When a (112̄0)-oriented surface of W₂Ta₂TiB₄C₃ (space group #187) is calculated with DFT (PBEsol), the E_surf is 3.82 J m⁻².

When a (101)-oriented surface of Li₃Be₂PO₄F₄ (space group #82) is calculated with DFT (r2SCAN) (remark: may be polar), the E_surf is 0.69 J m⁻².

When the (101) surface of Ag(HF)(NO3) (space group P212121) is calculated with DFT (r2SCAN), the E_surf is 0.20 J m⁻².

We ran DFT (PBEsol) on a (201)-oriented surface of BeFe₄V₂Si (space group #123) (without spin polarization) and found that its E_surf is 3.70 J m⁻².

We ran r2SCAN+rVV10 on a (001)-oriented surface of MgB₄O₆F₂ (space group #92) and found that its E_surf is 0.81 J m⁻².

We ran r2SCAN+rVV10 on a (011̄3)-oriented surface of ordered Mg₃Sb₁.₅As₀.₅ (space group #156) (remark: may be polar) and found that its E_surf is 0.65 J m⁻².

We ran r2SCAN+rVV10 on a (110)-oriented surface of Zn₃Hg₄MgS₈ (space group #81) and found that its E_surf is 0.53 J m⁻².

We ran DFT (r2SCAN) on the (102) surface of NbV2Ga (space group P42/mmc) and found that its E_surf is 2.12 J m⁻².